{"compound": "Ta2VCdP2S2", "space_group": "R-3m", "method": "r2SCAN", "largest atomic moment [μB]": 1.29, "magnetisation [T]": 0.00, "size of the spin polarisation at Fermi level [%]": 0.00, "lead of parallel spins over the best other order [meV per magnetic atom]": -77}
{"compound": "MgFeIr₃Be", "space_group": "P3m1", "method": "r2SCAN", "largest atomic moment [μB]": 3.24, "magnetisation [T]": 0.00, "size of the spin polarisation at Fermi level [%]": 0.00, "lead of parallel spins over the best other order [meV per magnetic atom]": -105}
{"compound": "PaPt", "space_group": "Cmcm", "method": "r2SCAN", "remark": "the magnetic order is undecided", "largest atomic moment [μB]": 0.48, "magnetisation [T]": 0.18, "size of the spin polarisation at Fermi level [%]": 9, "lead of parallel spins over the best other order [meV per magnetic atom]": 2}
{"compound": "CaGdLuO₄", "space_group": "Pnma", "method": "r2SCAN", "remark": "the magnetic order is undecided", "largest atomic moment [μB]": 6.88, "magnetisation [T]": 0.87, "lead of parallel spins over the best other order [meV per magnetic atom]": 0.0}
{"compound": "TiTaO₄", "space_group": "I4₁md", "method": "r2SCAN", "largest atomic moment [μB]": 0.61, "magnetisation [T]": 0.00, "lead of parallel spins over the best other order [meV per magnetic atom]": -11}
{"compound": "UFeAs", "space_group": "Pnma", "method": "r2SCAN", "remark": "the magnetic order is undecided", "largest atomic moment [μB]": 1.15, "magnetisation [T]": 0.21, "size of the spin polarisation at Fermi level [%]": 100}
{"compound": "CaCo₃As₈O₁₆", "space_group": "P4̄b2", "method": "r2SCAN+U", "largest atomic moment [μB]": 2.60, "magnetisation [T]": 0.00, "lead of parallel spins over the best other order [meV per magnetic atom]": -3}
{"compound": "ZrVCu4", "space_group": "F-43m", "method": "r2SCAN", "largest atomic moment [μB]": 2.65, "magnetisation [T]": 0.61, "size of the spin polarisation at Fermi level [%]": 11, "lead of parallel spins over the best other order [meV per magnetic atom]": 89}
{"compound": "MgNiTi₃O₈", "space_group": "R3̄m", "method": "r2SCAN+U", "largest atomic moment [μB]": 1.71, "magnetisation [T]": 0.00, "lead of parallel spins over the best other order [meV per magnetic atom]": -4}
{"compound": "CoPd₂", "space_group": "I4/mmm", "method": "r2SCAN", "largest atomic moment [μB]": 2.25, "magnetisation [T]": 0.76, "size of the spin polarisation at Fermi level [%]": 60, "lead of parallel spins over the best other order [meV per magnetic atom]": 48}
{"compound": "CsSc2As2", "space_group": "I4/mmm", "method": "r2SCAN+rVV10", "remark": "the magnetic order is undecided", "largest atomic moment [μB]": 0.28, "magnetisation [T]": 0.00, "size of the spin polarisation at Fermi level [%]": 0.00, "lead of parallel spins over the best other order [meV per magnetic atom]": -3}
{"compound": "MnCoC", "space_group": "P2₁/c", "method": "r2SCAN", "largest atomic moment [μB]": 2.71, "magnetisation [T]": 1.45, "size of the spin polarisation at Fermi level [%]": 52, "lead of parallel spins over the best other order [meV per magnetic atom]": 14}
{"compound": "AlTiVO₄", "space_group": "Imma", "method": "r2SCAN", "largest atomic moment [μB]": 1.98, "magnetisation [T]": 0.00, "lead of parallel spins over the best other order [meV per magnetic atom]": -72}
{"compound": "Sr₃La₃Zn₂RuO₁₂", "space_group": "Cm", "method": "r2SCAN", "largest atomic moment [μB]": 1.53, "magnetisation [T]": 0.00, "lead of parallel spins over the best other order [meV per magnetic atom]": -9}
{"compound": "Rb2MgAlGe2", "space_group": "Pccm", "method": "r2SCAN", "remark": "the magnetic order is undecided", "largest atomic moment [μB]": 0.09, "magnetisation [T]": 0.03, "size of the spin polarisation at Fermi level [%]": 9, "lead of parallel spins over the best other order [meV per magnetic atom]": 4}
{"compound": "AcO", "space_group": "R3m", "method": "r2SCAN+rVV10", "remark": "the magnetic order is undecided", "largest atomic moment [μB]": 0.06, "magnetisation [T]": 0.02, "size of the spin polarisation at Fermi level [%]": 8}
{"compound": "Mn3Pt4Al", "space_group": "I4/mmm", "method": "r2SCAN", "largest atomic moment [μB]": 4.03, "magnetisation [T]": 0.00, "size of the spin polarisation at Fermi level [%]": 0.00, "lead of parallel spins over the best other order [meV per magnetic atom]": -136}
{"compound": "CsTiO₂", "space_group": "I4̄2d", "method": "r2SCAN+U", "largest atomic moment [μB]": 0.59, "magnetisation [T]": 0.00, "lead of parallel spins over the best other order [meV per magnetic atom]": -5}
{"compound": "TiNb₄Se₁₀", "space_group": "Pm", "method": "r2SCAN+rVV10", "remark": "the magnetic order is undecided", "largest atomic moment [μB]": 0.53, "magnetisation [T]": 0.00, "lead of parallel spins over the best other order [meV per magnetic atom]": -2}
{"compound": "Ca₃CrN₃", "space_group": "Cmcm", "method": "r2SCAN", "largest atomic moment [μB]": 0.71, "magnetisation [T]": 0.00, "lead of parallel spins over the best other order [meV per magnetic atom]": -23}
{"compound": "NaY₁₁Zr₃TcO₂₄", "space_group": "P1", "method": "r2SCAN", "remark": "the magnetic order is undecided", "largest atomic moment [μB]": 2.97, "magnetisation [T]": 0.10, "lead of parallel spins over the best other order [meV per magnetic atom]": 0.0}
{"compound": "CeNi₁₆Si₇O₃₂", "space_group": "P4̄3m", "method": "r2SCAN+U", "remark": "the magnetic order is undecided", "largest atomic moment [μB]": 1.71, "magnetisation [T]": 0.00, "lead of parallel spins over the best other order [meV per magnetic atom]": -2}
{"compound": "La₄Cu₃Si₃Br", "space_group": "P6̄m2", "method": "r2SCAN", "remark": "the magnetic order is undecided", "largest atomic moment [μB]": 0.09, "magnetisation [T]": 0.06, "size of the spin polarisation at Fermi level [%]": 32}
{"compound": "NbSeS", "space_group": "P321", "method": "r2SCAN+rVV10", "remark": "the magnetic order is undecided", "largest atomic moment [μB]": 0.46, "magnetisation [T]": 0.15, "size of the spin polarisation at Fermi level [%]": 71, "lead of parallel spins over the best other order [meV per magnetic atom]": 1}